First-principles data

- LaAgGa3 (I-4m2): PBE+D3 (remark: without LO-TO splitting) highest-frequency Γ mode without LO–TO splitting 230 1/cm
- ZrRe₂O₈ (P3̄m1, No. 164): PBE+D3(BJ) (remark: without LO-TO splitting) highest-frequency Γ mode without LO–TO splitting 964 1/cm
- Ge₃SnTi₂O₉ (P4/mmm, No. 123): PBE (remark: without LO-TO splitting) highest-frequency Γ mode without LO–TO splitting 821 1/cm
- GaAlPSb (Pmm2): PBE (remark: without LO-TO splitting) highest-frequency Γ mode without LO–TO splitting 380 1/cm
- sodium bismuth titanate (P4/mmm, No. 123): MACE-MPA-0 (machine-learned potential) (remark: without LO-TO splitting) highest-frequency Γ mode without LO–TO splitting 775 1/cm
- Li₂TaNbO₆ (R3̄, No. 148): MACE-MPA-0 (machine-learned potential) (remark: without LO-TO splitting) highest-frequency Γ mode without LO–TO splitting 883 1/cm
- LaPb₂NbO₆ (P4/mmm, No. 123): SevenNet-0 (machine-learned potential) (remark: without LO-TO splitting) highest-frequency Γ mode without LO–TO splitting 765 1/cm
- diamond (carbon), -1.5% biaxial strain in the (001) plane, other dimensions held: r2SCAN (remark: without LO-TO splitting) highest-frequency Γ mode without LO–TO splitting 1366 1/cm; vs experiment: unstrained C (diamond, Fd-3m): highest zone-centre phonon 1332 cm⁻¹ (single crystal, T2g, Raman)
- matlockite-type BaFBr: PBEsol (remark: without LO-TO splitting) highest-frequency Γ mode without LO–TO splitting 262 1/cm
- AgAl₃ (P4/mmm, No. 123): PBEsol (remark: without LO-TO splitting) highest-frequency Γ mode without LO–TO splitting 291 1/cm
- TaNbP2 (Imm2), -1% uniaxial strain along [010]: MACE-MPA-0 (machine-learned potential) (remark: without LO-TO splitting) highest-frequency Γ mode without LO–TO splitting 313 1/cm
- Zr3S4Se2 (P-3m1): rVV10 (remark: without LO-TO splitting) highest-frequency Γ mode without LO–TO splitting 321 1/cm
- Mg₃GeO₄ (Cmmm, No. 65): MACE-MPA-0 (machine-learned potential) (remark: without LO-TO splitting) highest-frequency Γ mode without LO–TO splitting 520 1/cm
- Ti2NbVN4 (R3m): GFN1-xTB (tight binding) (remark: without LO-TO splitting) highest-frequency Γ mode without LO–TO splitting 502 1/cm
- calcite-type gallium borate (R3̄c, No. 167): LDA (remark: without LO-TO splitting) highest-frequency Γ mode without LO–TO splitting 1255 1/cm
- SnSi₅Ge₆ (C2, No. 5), +2% biaxial strain in the (010) plane: PET-MAD-S 1.6 (machine-learned potential) (remark: without LO-TO splitting) highest-frequency Γ mode without LO–TO splitting 392 1/cm
- Sr₃PCl₃ (Pm3̄m, No. 221), on the lattice of Ca3PCl3: PBEsol (remark: without LO-TO splitting) highest-frequency Γ mode without LO–TO splitting 290 1/cm
- CuBiF₄ (Cmmm, No. 65): RPBE (remark: doubtful: it relaxed to a cell whose proportions differ from the given one's by over 8%; without LO-TO splitting) highest-frequency Γ mode without LO–TO splitting 391 1/cm
- SnCuPF (P4/mmm): PBEsol (remark: without LO-TO splitting) highest-frequency Γ mode without LO–TO splitting 378 1/cm
- TaNbV2O10 (Pm): PBEsol (remark: without LO-TO splitting) highest-frequency Γ mode without LO–TO splitting 976 1/cm
- YGa₂N₃ (P3̄m1, No. 164): PBE (remark: without LO-TO splitting) highest-frequency Γ mode without LO–TO splitting 597 1/cm
- ZrCoP (F4̄3m, No. 216): SevenNet-0 (machine-learned potential) (remark: without LO-TO splitting) highest-frequency Γ mode without LO–TO splitting 248 1/cm
- hafnium carbide (P3m1, No. 156): PBE (remark: without LO-TO splitting) highest-frequency Γ mode without LO–TO splitting 913 1/cm
- CaPd₂As₂ (I4/mmm, No. 139), -4.5% biaxial strain in the (001) plane: PBEsol (remark: without LO-TO splitting) highest-frequency Γ mode without LO–TO splitting 253 1/cm
- TiRu₂Al (P4/mmm, No. 123): PBE (remark: without LO-TO splitting) highest-frequency Γ mode without LO–TO splitting 353 1/cm
- PtNiCu (P3m1): EAM (force field) (remark: without LO-TO splitting) highest-frequency Γ mode without LO–TO splitting 265 1/cm
- hcp Zn (P63/mmc), +1.5% biaxial strain in the (11-20) plane: PBEsol (remark: without LO-TO splitting) highest-frequency Γ mode without LO–TO splitting 147 1/cm; vs experiment: unstrained Zn (hcp, P63/mmc): highest zone-centre phonon 4.57 THz, or 152 cm⁻¹ (80 K, Γ3+ mode)
- LaScTa2O8 (P2): SevenNet-l3i5+D3(BJ) (machine-learned potential) (remark: without LO-TO splitting) highest-frequency Γ mode without LO–TO splitting 792 1/cm
- VFe₂Sn (Ama2, No. 40): MACE-MPA-0 (machine-learned potential) (remark: without LO-TO splitting) highest-frequency Γ mode without LO–TO splitting 226 1/cm
- rutile ruthenium dioxide: r2SCAN (remark: without LO-TO splitting) highest-frequency Γ mode without LO–TO splitting 711 1/cm; vs experiment: highest zone-centre phonon 716 cm⁻¹ (rutile, single crystal, B2g, highest of Raman-active modes only, Raman scattering)
- Na4SSe (Amm2): PBE (remark: without LO-TO splitting) highest-frequency Γ mode without LO–TO splitting 247 1/cm
- NaLaZr₂O₆ (P4/mmm, No. 123): SevenNet-0 (machine-learned potential) (remark: without LO-TO splitting) highest-frequency Γ mode without LO–TO splitting 751 1/cm